1. GaN (gallium(III) nitride), Si_N defect: r²SCAN with HSE06 band edges (remark: such peaks were too low in GaN; this method missed its lab check on levels) PL peak position for radiative hole capture by the -1 charge state 1.36 eV
2. a single Ir adatom on two layers of pseudomorphic Rh on Ir(111): transition-state theory on RPBE with PBEsol's prefactor (remark: not checked against measurements; functionals disagree on its spin; the added element's arrangement is assumed) surface-diffusion hop rate per path, lowest-barrier direction, 25 °C 1.4e+07 s⁻¹, surface-diffusion hop rate per path, lowest-barrier direction, 100 °C 1.6e+08 s⁻¹, surface-diffusion hop rate per path, lowest-barrier direction, 250 °C 2.5e+09 s⁻¹, surface-diffusion hop rate per path, lowest-barrier direction, 400 °C 1.2e+10 s⁻¹
3. CCl4 adsorbed on the bare (111) facet of Cu, not dissociated, surface concentration 1.14E14 cm-2: r²SCAN+rVV10 (remark: this method missed its lab check; at best metastable, as a reacted form is lower in r2SCAN+rVV10) adsorbate binding energy E_b (more negative = stronger binding) -0.56 eV
4. a-InGaZnO4 model prepared by cooling at 3 K/ps, O atom (bonded to 3 In; 3.36 Å from the defect) at interstitial H (charge -1; as H on metal; nearest metals Ga at 1.7 Å, Zn at 1.8 Å, Ga at 2.5 Å, In at 2.9 Å and In at 3.2 Å): LAK on r²SCAN geometries (remark: such values missed their lab check; a learned potential made the glass; usually not the lowest form at this charge) oxygen-17 quadrupolar coupling C_Q 3.35 MHz